Calculated properties

crystal	symmetry	method	remark	net magnetic moment μ [μB/atom]
KTe (dipotassium ditelluride)	P63/mmc, hexagonal	r2SCAN	-	0.00
NdTaN2	P63/mmc, hexagonal	PBE	4f moments left out	0.00
NaMnO2 (sodium manganese dioxide)	Cmmm, orthorhombic	r2SCAN	-	0.00
HfNiPdZn	P4/nmm	r2SCAN	-	0.00
Ti2ReFe	Fm-3m	PBE	-	0.10
trirutile iron tellurate	-	r2SCAN+U+rVV10	-	0.00
NaBa2CuO3	P4/mmm	r2SCAN	-	0.00
NdAlTeO6	P-31c, trigonal	r2SCAN+rVV10	4f moments left out	0.00